First-principles data

- TaW2MoN4 in P3m1: PW91 density of states within about 0.2 eV of the Fermi level 0.706 states/eV per atom
- HfSnTe8Zr2 in No. 10: GGA-PBE calculated band gap 0.00 eV
- In6TeSSe4, sheet, +3.2% uniaxial strain in its plane, at right angles to a shortest lattice vector: GGA-PBEsol (remark: doubtful) electron affinity 4.38 eV
- ordered In$_{0.75}$Ga$_{0.25}$As in R3m, no. 160: r2SCAN meta-GGA volume 27.1 Å³ per atom
- β-iron monoboride in Pnma, no. 62: DFT-LDA net magnetic moment 0.55 μB per atom [expt.: saturation moment per atom = 0.56 μB (FeB type, bulk magnetic measurements)]
- CaCo2Si4O12 in C2: DFT-LDA net magnetic moment 0.21 μB per atom
- Fe3Pt2Pd3Mn4 in P2/m: GGA-PBEsol (remark: not the ground state) density 11.26 g/cm³, mean distance to the nearest neighbour 2.635 Å, lattice constant a 5.336 Å, lattice constant b 3.731 Å, lattice constant c 8.534 Å, β of the conventional cell 107.8 °
- Ni$_{4}$MnGe$_{3}$ in I4/mmm, no. 139: SevenNet-0 (machine-learned potential) elastic constant C11 120.7 GPa, elastic constant C12 166.7 GPa, elastic constant C13 142.3 GPa, elastic constant C33 210.5 GPa, elastic constant C44 41.18 GPa